{"compound": "(110) L21 ThAu2In surface", "system": "12.5 Å thin film", "method": "r2SCAN", "average nearest-neighbour interatomic distance [Å]": 3.033, "slab thickness between the outermost nuclei [Å]": 10.46, "minimum nearest-neighbour distance [Å]": 2.978}
{"compound": "HfZrAg", "space_group": "P4/nmm", "system": "(100) surface, 4.6 Å film", "method": "r2SCAN", "average nearest-neighbour interatomic distance [Å]": 2.932, "slab thickness between the outermost nuclei [Å]": 2.998, "minimum nearest-neighbour distance [Å]": 2.853}
{"compound": "silver tin antimonide (Ag4SnSb)", "space_group": "P4/mmm", "system": "(110) slab, 7.8 Å thin film", "method": "r2SCAN", "average nearest-neighbour interatomic distance [Å]": 2.832, "slab thickness between the outermost nuclei [Å]": 5.446, "minimum nearest-neighbour distance [Å]": 2.794}
{"compound": "IrF4", "space_group": "Fdd2", "system": "(010) surface, 9.5 Å film", "method": "HSE06", "average nearest-neighbour interatomic distance [Å]": 1.864, "slab thickness between the outermost nuclei [Å]": 11.23, "minimum nearest-neighbour distance [Å]": 1.819}
{"compound": "strontium yttrium copper oxide (Sr2YCu3O6)", "space_group": "P4/mmm", "system": "(101) slab, 10.7 Å thin film", "method": "r2SCAN", "average nearest-neighbour interatomic distance [Å]": 2.006, "slab thickness between the outermost nuclei [Å]": 9.670, "minimum nearest-neighbour distance [Å]": 1.765}
{"compound": "(100) HgZn2S2Te surface", "space_group": "Imm2", "system": "8.0 Å thin film", "method": "HSE06", "average nearest-neighbour interatomic distance [Å]": 2.396, "slab thickness between the outermost nuclei [Å]": 7.039, "minimum nearest-neighbour distance [Å]": 2.282}
{"compound": "HfNi3Zn2 intermetallic", "space_group": "P-3m1", "system": "(10-10) slab, 7.2 Å thin film", "method": "r2SCAN", "average nearest-neighbour interatomic distance [Å]": 2.443, "slab thickness between the outermost nuclei [Å]": 5.761, "minimum nearest-neighbour distance [Å]": 2.374}
{"compound": "chromium cobalt carbide (Cr2CoC)", "space_group": "Pnma", "system": "(010) slab, 9.7 Å thin film", "method": "PBEsol", "average nearest-neighbour interatomic distance [Å]": 1.965, "slab thickness between the outermost nuclei [Å]": 8.618, "minimum nearest-neighbour distance [Å]": 1.895}
{"compound": "NbNi3 intermetallic", "system": "slab model of the (0001) surface, thickness ≈ 13 Å, V substituted for the outermost Nb", "method": "PBEsol", "average nearest-neighbour interatomic distance [Å]": 2.475, "thickness t measured between outermost atomic centres [Å]": 10.46, "substituent–host nearest-neighbor distance in the film [Å]": 2.459}
{"compound": "Co2In3 intermetallic", "space_group": "P-3m1", "system": "(0001) slab, 10.5 Å thin film", "method": "r2SCAN", "average nearest-neighbour interatomic distance [Å]": 2.652, "slab thickness between the outermost nuclei [Å]": 9.064, "minimum nearest-neighbour distance [Å]": 2.629}
{"compound": "niobium titanium tin sulfide (NbTi2SnS8)", "space_group": "C2", "system": "2D sheet, 3-layer", "method": "r²SCAN+D3(BJ)", "average nearest-neighbour interatomic distance [Å]": 2.409, "thickness t measured between outermost atomic centres [Å]": 14.38, "average interlayer spacing [Å]": 5.755}
{"compound": "CrNi5 intermetallic", "space_group": "P4/mmm", "system": "(110) slab, 8.6 Å thin film", "method": "r2SCAN", "average nearest-neighbour interatomic distance [Å]": 2.434, "slab thickness between the outermost nuclei [Å]": 7.938, "minimum nearest-neighbour distance [Å]": 2.408}
{"compound": "LaPd8In2", "space_group": "P-1", "system": "(010) surface, 12.3 Å film", "method": "r2SCAN", "average nearest-neighbour interatomic distance [Å]": 2.753, "slab thickness between the outermost nuclei [Å]": 11.63, "minimum nearest-neighbour distance [Å]": 2.716}
{"compound": "InSbS", "space_group": "Cm", "system": "sheet, 1 layer", "method": "HSE06+D3", "average nearest-neighbour interatomic distance [Å]": 2.576, "thickness t measured between outermost atomic centres [Å]": 5.485, "a-axis lattice constant [Å]": 3.985, "unit-cell parameter b [Å]": 12.56}
{"compound": "(100) LuB2C surface", "space_group": "Pbam", "system": "13.3 Å thin film", "method": "r2SCAN", "average nearest-neighbour interatomic distance [Å]": 1.803, "slab thickness between the outermost nuclei [Å]": 12.35, "minimum nearest-neighbour distance [Å]": 1.508}
{"compound": "HfZrTi2N4", "space_group": "P4mm", "system": "(110) surface, 11.0 Å film", "method": "r2SCAN", "average nearest-neighbour interatomic distance [Å]": 2.110, "slab thickness between the outermost nuclei [Å]": 9.124, "minimum nearest-neighbour distance [Å]": 2.014}
{"compound": "(001) monoclinic MgWO4 surface", "system": "9.9 Å thin film", "method": "PBEsol", "average nearest-neighbour interatomic distance [Å]": 1.853, "slab thickness between the outermost nuclei [Å]": 9.332, "minimum nearest-neighbour distance [Å]": 1.767}
{"compound": "Zr3Fe2Ir", "space_group": "P4/mmm", "system": "(110) surface, 6.8 Å film", "method": "r2SCAN", "average nearest-neighbour interatomic distance [Å]": 2.735, "slab thickness between the outermost nuclei [Å]": 4.774, "minimum nearest-neighbour distance [Å]": 2.670}
{"compound": "MgCuS2", "space_group": "P3m1", "system": "(11-20) surface, 5.7 Å film", "method": "r2SCAN", "average nearest-neighbour interatomic distance [Å]": 2.260, "slab thickness between the outermost nuclei [Å]": 4.306, "minimum nearest-neighbour distance [Å]": 2.194}
{"compound": "calcium copper platinum germanide (CaCuPtGe2)", "space_group": "I-4m2", "system": "(100) slab, 6.3 Å thin film", "method": "r2SCAN", "average nearest-neighbour interatomic distance [Å]": 2.544, "slab thickness between the outermost nuclei [Å]": 4.778, "minimum nearest-neighbour distance [Å]": 2.379}
{"compound": "YSeF", "space_group": "P63/mmc", "system": "(11-20) surface, 5.9 Å film", "method": "HSE06", "average nearest-neighbour interatomic distance [Å]": 2.341, "slab thickness between the outermost nuclei [Å]": 5.973, "minimum nearest-neighbour distance [Å]": 1.990}
{"compound": "hafnium titanium chromium nitride (Hf2TiCrN4)", "space_group": "I-4m2", "system": "(100) slab, 10.9 Å thin film", "method": "r2SCAN", "remark": "doubtful", "average nearest-neighbour interatomic distance [Å]": 2.125, "slab thickness between the outermost nuclei [Å]": 8.968, "minimum nearest-neighbour distance [Å]": 2.062}
{"compound": "NbWMo3 intermetallic", "space_group": "I4mm", "system": "(100) slab, 9.5 Å thin film", "method": "r2SCAN", "average nearest-neighbour interatomic distance [Å]": 2.603, "slab thickness between the outermost nuclei [Å]": 8.042, "minimum nearest-neighbour distance [Å]": 2.487}
{"compound": "ruthenium sulfide (RuS)", "space_group": "P4/nmm", "system": "2D sheet, 4-layer", "method": "r²SCAN+D3(BJ)", "average nearest-neighbour interatomic distance [Å]": 2.287, "thickness t measured between outermost atomic centres [Å]": 16.90, "average interlayer spacing [Å]": 4.812}
{"compound": "Y3RhAl3Sn2 intermetallic", "space_group": "P-62m", "system": "(10-10) slab, 6.2 Å thin film", "method": "r2SCAN", "average nearest-neighbour interatomic distance [Å]": 2.781, "slab thickness between the outermost nuclei [Å]": 4.811, "minimum nearest-neighbour distance [Å]": 2.630}
{"compound": "Ba2ZnIn intermetallic", "system": "slab model of the (110) surface, thickness ≈ 14 Å, Y substituted for the outermost Ba", "method": "PBEsol", "average nearest-neighbour interatomic distance [Å]": 3.240, "thickness t measured between outermost atomic centres [Å]": 11.32, "substituent–host nearest-neighbor distance in the film [Å]": 2.960}
{"compound": "LuPO4", "space_group": "I41/a", "system": "(001) surface, 13.7 Å film", "method": "HSE06", "average nearest-neighbour interatomic distance [Å]": 1.666, "slab thickness between the outermost nuclei [Å]": 12.75, "minimum nearest-neighbour distance [Å]": 1.531}
{"compound": "PtAgCu5Al", "space_group": "R3m", "system": "(11-20) surface, 6.2 Å film", "method": "r2SCAN", "average nearest-neighbour interatomic distance [Å]": 2.503, "slab thickness between the outermost nuclei [Å]": 4.468, "minimum nearest-neighbour distance [Å]": 2.428}
{"compound": "RuSn2 intermetallic", "space_group": "I4/mcm", "system": "(100) slab, 12.7 Å thin film", "method": "r2SCAN", "average nearest-neighbour interatomic distance [Å]": 2.691, "slab thickness between the outermost nuclei [Å]": 11.77, "minimum nearest-neighbour distance [Å]": 2.622}
{"compound": "ZrTiPdIn intermetallic", "space_group": "P4mm", "system": "(110) slab, 12.8 Å thin film", "method": "r2SCAN", "average nearest-neighbour interatomic distance [Å]": 2.764, "slab thickness between the outermost nuclei [Å]": 11.17, "minimum nearest-neighbour distance [Å]": 2.571}
{"compound": "Ca2MgRh3", "system": "(10-10) film, about 10 Å thick (on the ordered crystal's own axes), with La for the outermost Ca", "method": "PBEsol", "average nearest-neighbour interatomic distance [Å]": 2.731, "thickness t measured between outermost atomic centres [Å]": 8.111, "substituent–host nearest-neighbor distance in the film [Å]": 2.903}
{"compound": "AuAg4", "space_group": "R-3m", "system": "(10-11) surface, 4.9 Å film", "method": "r2SCAN", "average nearest-neighbour interatomic distance [Å]": 2.761, "slab thickness between the outermost nuclei [Å]": 3.777, "minimum nearest-neighbour distance [Å]": 2.740}